Simulation summary

substrate-free ZrO₂ film 6 cation layers thick, cut parallel to the (001) plane of the monoclinic P21/c crystal, (2×1) surface supercell, unpassivated, 1 Ca_Zr + 1 V_O per 54 Å², dopants in the top cation layer
functional: PBEsol on r2SCAN+rVV10 geometries
remark: the same calculation in r2SCAN+rVV10 missed its lab check; the doped film is only metastable with the dopants in the middle
ΔE_seg(Ca) relative to the middle of the film, < 0 if favorable: -1.613 eV per Ca